Computed values

Q: What does DFT-r2SCAN give for an In-centred dangling bond with As₂O₂ back-bonding near the In-terminated InAs(001)/Al$_{2}$O$_{3}$ interface (1.0 Å into the InAs from interface 1, the upper cation-terminated (001) face of InAs against Al2O3, total charge 0, reaction: In-H → bare In + H in a nearby bond) (remark: one path at one site in one model; the bonds that change differ from those named; HSE06 and r2SCAN have different tops; a lower spin state wasn't relaxed; only H's modes are counted; not checked against measurements)?
A: The zero-point correction to the forward barrier (with hydrogen) is -0.098 eV, the zero-point correction to the forward barrier (with deuterium) is -0.069 eV, the zero-point correction to the reverse barrier (with hydrogen) is -0.090 eV, the zero-point correction to the reverse barrier (with deuterium) is -0.064 eV, the zero-point correction to the reaction energy (with hydrogen) is -0.008 eV and the zero-point correction to the reaction energy (with deuterium) is -0.005 eV.

Task: estimate the CCSD(T)//ωB97X-D3(BJ) result for the gas-phase ion-pair formation e⁻ + MoCl(NMe2) → MoCl⁻ + NMe2⁺ (rearranged) + e⁻ (remark: not checked against measurements; a ground state's spin is unsure).
Answer: thermochemical threshold energy at 0 K 7.66 eV

Task: estimate the rev-vdW-DF2//r2SCAN+rVV10 result for the reaction Cr(hfac)* + 2 F* → Cr vacancy + CrF2(hfac)(g) at a top Cr atom (originally bonded to 5 F) on CrF3(01-12) at its fivefold site (1.27 nm² cell) (remark: not checked against measurements; includes a rearrangement of the surface; its electronic state is in doubt).
Answer: desorption energy of the etch product 5.71 eV

Task: estimate the DFT-r2SCAN result for Sn-alloyed polar Pca2₁ ZrO$_{2}$ with Sn on 6.25% of cation sites ((111) film at -2% biaxial strain, one quasi-random Zr30Sn2O64 cell, single domain, axis 1 the long one and 3 along the polarization as counted from fluorite) (remark: not checked against measurements).
Answer: piezoelectric constant d33,f of a clamped film (along its normal) -3.91 pm/V

Q: What does LAK on r2SCAN geometries give for an O atom (bonded to 3 In and 1 Zn; 3.14 Å from the defect) at interstitial H (charge -1; as H on metal; nearest metals In at 1.9 Å, In at 2.0 Å, Zn at 2.7 Å, Ga at 2.9 Å and In at 3.4 Å) in amorphous In-Ga-Zn oxide (In:Ga:Zn = 3:1:1) (remark: such values missed their lab check; a learned potential made the glass; usually not the lowest form at this charge)?
A: The quadrupole coupling C_Q of ¹⁷O is -1.65 MHz.

Q: What does DD-PBE0 on HSE06 geometries give for Ni incorporated on the Zr sublattice in monoclinic ZrO$_{2}$ (charge +1, spin 1/2, about C1 symmetry, nucleus: Zr with 7 O at 2.04 to 2.42 Å, 2.42 Å from the atom with the most spin) (remark: a lower, rearranged state exists)?
A: The net spin on the atom (in its Voronoi cell) is -0.009 electrons.

Task: estimate the ωB97M-V/SMD//B3LYP-D4 result for the wet-etch step in which H$_{3}$PO$_{4}$ and H$_{3}$O⁺ in water jointly break the Si-N bond of the SiCN cluster model Si(CH$_{3}$)$_{3}$-NHSiH$_{3}$ (3 further explicit waters, etchant at 1 mol/L, its parts already together, direct path with no adduct) (remark: this method missed its lab check; ωB97M-V's Si-N barriers are far below those from measured etch rates).
Answer: gas-phase electronic part of the Gibbs energy barrier at 25 °C 14.2 kJ/mol, continuum solvation part of the Gibbs energy barrier at 25 °C 14.2 kJ/mol, zero-point part of the Gibbs energy barrier at 25 °C -4.4 kJ/mol, thermal enthalpy part of the Gibbs energy barrier at 25 °C -1.4 kJ/mol and entropic (-TΔS) part of the Gibbs energy barrier at 25 °C 3.2 kJ/mol

Task: estimate the detailed balance with unit sticking on rev-vdW-DF2 result for CH$_{3}$Cl on the θ-CuAl$_{2}$(101) surface terminated by Al and Cu (remark: this method missed its lab check on binding energies).
Answer: log10 of the desorption rate constant in s⁻¹ (200 °C) 11.8, log10 of the desorption rate constant in s⁻¹ (300 °C) 12.2 and log10 of the desorption rate constant in s⁻¹ (400 °C) 12.4

Task: estimate the optB88-vdW//rev-vdW-DF2 result for the Si$_{3}$H$_{8}$* → SiH$_{3}$SiH$_{2}$* + SiH$_{3}$* step on Si-terminated tetragonal-phase MoSi$_{2}$(112) at a N(CH$_{3}$)$_{2}$ pre-coverage of 4.0 nm⁻² (1.24 nm² cell) (remark: the same calculation in rev-vdW-DF2 missed its lab check on clean surfaces' barriers; an adsorbed state may be short-lived; only an estimate, as no saddle converged).
Answer: reverse activation barrier from the separately adsorbed products 2.02 eV

Task: estimate the HISS result for Mn on Ge's site in rutile GeO2 in P42/mnm (net spin 3 μB at charge 0 and 4 μB at charge -1).
Answer: mass-weighted displacement ΔQ between the charge states (0/-1) 1.33 amu^½ Å and largest displacement of an atom between the charge states (0/-1) 0.14 Å

Task: estimate the r2SCAN molecular dynamics result for the recoil ejection of N from the surface of N-modified Ru(0001) (1.3 N nm⁻² added to the bare surface) (kick along the outward normal to the N atom, which has 3 N-Ru bonds to the surface and is outermost, 0.76 nm² cell at 0 K) (remark: this method missed its lab check on differences between elements' cohesive energies; from the kinematics of one elastic head-on hit from behind, so not a sputtering threshold).
Answer: minimum He ion energy to give the threshold recoil 9.27 eV, minimum Ne ion energy to give the threshold recoil 6.63 eV, minimum Ar ion energy to give the threshold recoil 8.34 eV, minimum Kr ion energy to give the threshold recoil 13.1 eV, minimum Xe ion energy to give the threshold recoil 18.4 eV and minimum electron energy to give the threshold recoil 39.4 keV

Task: estimate the r2SCAN+rVV10 result for the ligand transfer F* + SiHCl(CH3)2 → H* + SiFCl(CH3)2, which hands H to a top Si atom (originally bonded to 3 O and 1 F) on crystalline SiO$_{2}$ in the α-cristobalite form, (101) face, with 4.9 F atoms/nm² (1.63 nm² cell).
Answer: zero-point correction to the activation barrier (from the adsorbed state) 0.00 eV, zero-point correction to the transition-state energy (relative to the separated reactants) 0.03 eV, zero-point correction to the adsorption energy before reaction 0.02 eV and zero-point correction to the reaction energy (from the separated reactants to the separated products) 0.01 eV

Q: What does DFT-HSE06 give for an O vacancy with added H near the interface of SiO2 on the polar faces of 4H-SiC (model 3) (0.8 Å into the amorphous SiO2 from interface 1, the Si face, (0001), of 4H-SiC against SiO2) (remark: one site in one model; its depth differs with its charge; not checked against measurements)?
A: The binding energy (positive if bound) relative to interstitial H 5.0 Å into the amorphous SiO2 (Fermi level at the CBM of 4H-SiC) is -0.03 eV.

Task: estimate the r2SCAN with half a core hole result for an O atom (neighbours Ga at 1.92 Å (which has 4 O), Ga at 1.93 Å (4 O), Zn at 2.22 Å (4 O), Zn at 2.25 Å (4 O); 1.72 Å from the defect) at an O vacancy (charge +2; the missing O was bonded to 2 Ga and 1 Zn; nearest metals Ga at 2.0 Å, Zn at 2.1 Å, Zn at 2.7 Å, Ga at 3.2 Å and Ga at 3.2 Å) in amorphous 2:3:1 indium-gallium-zinc oxide (1 eV broadening, energy scale calibrated to ZnO's measured peak) (remark: not checked against measurements; a learned potential made the glass; includes a lasting rearrangement of the glass).
Answer: peak cross-section of the O K-edge absorption (1st of 2 peaks) 1.52 Mb and peak cross-section of the O K-edge absorption (2nd of 2 peaks) 1.31 Mb

Task: estimate the r2SCAN+rVV10 result for a surface Ir atom (bonded to 9 Ir, and to O of the adsorbate; level with the adsorbate-free surface's top heavy atom) beside intact adsorbed WOCl4 on bare Ir(111) surface (coverage 0.98 per nm²) (remark: partly dissociated, with a bond stretched by over 18%; at best metastable, as a reacted form is lower).
Answer: shortest bond length Ir-Ir 2.66 Å, longest bond length Ir-Ir 2.82 Å and bond length Ir-O (to the adsorbate) 2.08 Å

Q: What does RPBE//rev-vdW-DF2 give for the reaction NH$_{3}$* + O* → NH$_{2}$* + OH* on the Rh(100) surface (remark: not checked against measurements)?
A: The reaction energy (each species adsorbed separately) is -0.16 eV.

Task: estimate the LAK on r2SCAN geometries result for an In atom (neighbours O at 2.10, 2.15, 2.16 and 2.23 Å; H at 1.86 Å; nearest metal Zn at 3.10 Å; 1.86 Å from the defect) at an O vacancy holding one H (charge 0; as H on metal; the missing O was bonded to 3 In; nearest metals In at 2.1 Å, In at 2.1 Å, In at 2.2 Å, In at 3.1 Å and Zn at 3.5 Å) in non-crystalline In-Zn oxide of metal composition In:Zn = 5:1 (remark: not checked against measurements; a learned potential made the glass; the structure isn't a minimum in HSE06; it may ionize in a larger cell; the isotropic part lacks core polarization; this form is never the stable one in HSE06).
Answer: isotropic ¹¹⁵In hyperfine coupling 217 MHz, principal ¹¹⁵In hyperfine value (smallest in size) 206 MHz, principal ¹¹⁵In hyperfine value (middle in size) 206 MHz and principal ¹¹⁵In hyperfine value (largest in size) 240 MHz

Task: estimate the DFT-HSE06 result for W incorporated on the In sublattice next to the In vacancy in c-In$_{2}$O$_{3}$ (charge +1, spin 1/2, on the In site with 6 O at a mean 2.18 Å and the In site with 6 O at a mean 2.19 Å, about C1 symmetry) (remark: this charge is never the stable one).
Answer: net spin on all the In atoms -0.02 electrons, net spin on all the O atoms 1.02 electrons and net spin on all the W atoms 0.00 electrons

Task: estimate the DFT-r2SCAN result for an O atom (neighbours Ga at 1.84 Å (which has 4 O), Ga at 1.88 Å (5 O), In at 2.09 Å (4 O); 2.92 Å from the defect) at an O vacancy with one H 3.9 Å away (charge 0; as H on metal; the missing O was bonded to 1 In and 2 Ga; the metals nearest to the vacant site are Ga at 1.8 Å, In at 1.8 Å, Ga at 2.3 Å, In at 3.3 Å and Ga at 3.5 Å) in non-crystalline In-Ga oxide of metal composition In:Ga = 1:5 (remark: a learned potential made the glass; this form is never the stable one in HSE06).
Answer: net s spin on the atom (in its PAW sphere) 0.006 electrons and net p spin on the atom (in its PAW sphere) 0.059 electrons

Task: estimate the RPBE at r2SCAN's lattice result for a P self-interstitial in zinc-blende InP in F$\bar{4}$3m (charge -1, C2 symmetry, local vibrational mode: the highest of 4 found about its light atoms, mainly a stretch of P-P) (remark: may depend on the cell's size and k-points).
Answer: harmonic wavenumber 459 cm-1

Task: estimate the DFT-r2SCAN result for the (Ge)(O)(Si)Si dangling-bond center, with the DB on the central Si, near the SiO$_{2}$/Si$_{0.5}$Ge$_{0.5}$(001) interface (Si$_{0.5}$Ge$_{0.5}$ coherently strained to Si) (0.7 Å into the Si0.5Ge0.5 from interface 2, total charge 0, reaction: Si• + H2 → Si-H + H) (remark: one path at one site in one model; the same calculation in HSE06 missed its lab check).
Answer: reaction energy from separated reactants to separated products 1.32 eV

Q: What does BEEF-vdW on rev-vdW-DF2 geometries give for an ordered monolayer of the amine C10H6F17N (R-NH2 → RNH2*, R = 1H,1H,2H,2H-perfluorodecyl) on bare θ-TaN(0001), ending in Ta (2.69 molecules per nm², 1 per cell) (remark: not checked against measurements; the uncoated surface has a lower, rebuilt form)?
A: The reaction energy per molecule (from the uncoated surface and the gas, negative if favourable) is -1.66 eV.

Task: estimate the PBEsol ΔSCF on r2SCAN geometries result for Si incorporated on the Hf sublattice next to W incorporated on the Hf sublattice in m-HfO$_{2}$ (charge +2, atom: Si with 4 O at 1.64 to 1.72 Å, part of the defect) (remark: such values missed their lab check; the frozen core may make Si's shifts 10 to 20% too large).
Answer: core-level Si 2p binding-energy shift (relative to Si on Hf's site at charge 0) 0.26 eV

Task: estimate the r2SCAN on r2SCAN+rVV10 geometries result for an F atom (bonded to Ta, and to 2 Mo of the surface) of intact adsorbed TaF5 on bare Mo(110) surface (coverage 0.89 per nm²) (remark: partly dissociated, with a bond stretched by over 18%).
Answer: Bader charge of F (ground state) -0.75 e, Bader charge of F (with the core hole, counting its charge) -0.08 e and adsorbate's gain of Bader electrons with the core hole (which overstates the charge transfer) 0.52